β-Si$_{3}$N$_{4}$, Re incorporated on the Si sublattice (ReSi), net spin 1 μB at charge 0 and 0 μB at charge -1 by DD-r2SCAN (remark: such values missed their lab check) -> vertical emission energy if radiative (electron capture at charge 0) 2.19 eV, vertical photoionization energy (electron release from charge -1) 3.58 eV, vertical emission energy if radiative (hole capture at charge -1) 3.37 eV, vertical photoionization energy (hole release from charge 0) 4.76 eV
cubic In$_{2}$O$_{3}$, In vacancy defect (VIn), on the In site with 6 O neighbours at a mean 2.18 Å, net spin 1 μB at charge -2 and 0 μB at charge -3, in a metastable form at charge -2 by r2SCAN (remark: one charge is never the lowest (negative U); such energies were too low in their lab check) -> vertical emission energy if radiative (electron capture at charge -2) 0.14 eV, vertical photoionization energy (electron release from charge -3) 0.90 eV
monoclinic HfO2 (P21/c), vacancy of O, on the O site with 3 Hf neighbours at a mean 2.08 Å, net spin 1 μB at charge +1 and 0 μB at charge 0, in a metastable form at charge 0 by DD-r2SCAN (remark: the host also self-traps holes; such values missed their lab check) -> vertical emission energy if radiative (hole capture at charge 0) 3.53 eV, vertical photoionization energy (hole release from charge +1) 5.65 eV
zinc-blende SiGe (F-43m), Re on Si's site, an ordered alloy, net spin 2 μB at charge +1 and 1 μB at charge 0 by HSE06 (remark: such energies were too low in their lab check) -> vertical emission energy if radiative (electron capture at charge +1) 1.00 eV, vertical photoionization energy (hole release from charge +1) 0.09 eV
alpha-quartz SiO$_{2}$ (P3$_{2}$21), Cd incorporated on the Si sublattice (CdSi), net spin 4 μB at charge +2 and 3 μB at charge +1, in a metastable form at charge +1 by HISS (remark: the same atoms are lower as another defect; the spin is unsure; such values missed their lab check) -> vertical emission energy if radiative (electron capture at charge +2) 6.79 eV, vertical photoionization energy (hole release from charge +2) 2.19 eV
monoclinic hafnium zirconium oxide HfZrO$_{4}$ (Pc), O vacancy defect (VO), on the O site with 2 Hf + 1 Zr neighbours at a mean 2.11 Å, net spin 0 μB at charge +2 and 1 μB at charge +1 by HISS (remark: the host also self-traps holes; such values missed their lab check) -> vertical emission energy if radiative (hole capture at charge +1) 3.12 eV, vertical photoionization energy (hole release from charge +2) 5.66 eV
diamond cubic Si (Fd-3m), Ta on Si's site, net spin 1 μB at charge 0 and 2 μB at charge -1 by r2SCAN (remark: such energies were too low in their lab check) -> vertical emission energy if radiative (electron capture at charge 0) 0.23 eV, vertical photoionization energy (electron release from charge -1) 0.29 eV, vertical emission energy if radiative (hole capture at charge -1) 0.48 eV, vertical photoionization energy (hole release from charge 0) 0.54 eV
β-Ga2O3 (C2/m), Ni on Ga's site, on the Ga site with 6 O neighbours at a mean 2.00 Å, net spin 1 μB at charge 0 and 2 μB at charge -1 by HISS (remark: a lower electronic state was found; the host also self-traps holes; such values missed their lab check) -> vertical emission energy if radiative (hole capture at charge -1) 0.80 eV, vertical photoionization energy (hole release from charge 0) 3.40 eV
4H-SiC, B–vacancy defect pair (BSi–VSi), on the hexagonal site of Si and the hexagonal site of Si, net spin 2 μB at charge -1 and 3 μB at charge -2, in a metastable form at charge -1 by HISS (remark: may be a broken-symmetry spin state; the spin is unsure; the pair isn't bound at some charges; such values missed their lab check) -> vertical emission energy if radiative (electron capture at charge -1) 1.21 eV, vertical photoionization energy (electron release from charge -2) 1.76 eV, vertical emission energy if radiative (hole capture at charge -2) 1.92 eV, vertical photoionization energy (hole release from charge -1) 2.47 eV
wurtzite GaN, Sc–vacancy defect pair (ScGa–VN), net spin 1 μB at charge +2 and 0 μB at charge +1 by DD-r2SCAN (remark: such values missed their lab check) -> vertical emission energy if radiative (electron capture at charge +2) 2.13 eV, vertical photoionization energy (hole release from charge +2) 1.56 eV
monoclinic indium gallium zinc oxide InGaZnO$_{4}$ (P2/m), vacancy–H defect pair (Vac$_{\mathrm{Ga}}$–H$_{\mathrm{i}}$), with its cations ordered, net spin 0 μB at charge 0 and 1 μB at charge -1, in a metastable form at charge 0 by DD-r2SCAN (remark: one charge is never the lowest (negative U); a lower electronic state was found; such values missed their lab check) -> vertical emission energy if radiative (electron capture at charge 0) 3.15 eV, vertical photoionization energy (hole release from charge 0) 0.93 eV
α-Ge, substitutional O atom (OGe), net spin 0 μB at charge 0 and 1 μB at charge -1 by HISS (remark: it has rearranged away from the named sites; such values missed their lab check) -> vertical emission energy if radiative (electron capture at charge 0) 0.50 eV, vertical photoionization energy (electron release from charge -1) 0.75 eV, vertical emission energy if radiative (hole capture at charge -1) 0.31 eV, vertical photoionization energy (hole release from charge 0) 0.56 eV